N2H4* → 2 NH2* on (CH3)3CN-precovered Mo(110) (1.7 (CH3)3CN/nm²), 1.75 nm² surface supercell | RPBE//rev-vdW-DF2 (remark: any barrier to entering the layer is left out) | apparent activation barrier, referenced to the gas-phase reactant -0.57 eV
*NH3 → *NH2 + *H on NH*-precovered Ru(0001), 5.9 NH* nm⁻², 1.02 nm² surface supercell | rev-vdW-DF2 (remark: this method missed its lab check on clean surfaces' barriers; any barrier to entering the layer is left out) | apparent activation barrier, referenced to the gas-phase reactant 0.24 eV
the reaction CH3CH(CH3)OH* → CH3CH(CH3)O* + H* on Ir(111) precovered with 11.6 F per nm², 1.03 nm² cell | r2SCAN+rVV10//rev-vdW-DF2 (remark: the same calculation in rev-vdW-DF2 missed its lab check on clean surfaces' barriers; any barrier to entering the layer is left out) | apparent activation barrier, referenced to the gas-phase reactant -1.19 eV
O2(ads) → 2 O(ads) on Rh(111) covered with 6.0 CO nm⁻², 1.01 nm² surface supercell | r2SCAN+rVV10//rev-vdW-DF2 (remark: the same calculation in rev-vdW-DF2 missed its lab check on clean surfaces' barriers; any barrier to entering the layer is left out; the slab's lower magnetic state isn't used) | apparent activation barrier, referenced to the gas-phase reactant -1.25 eV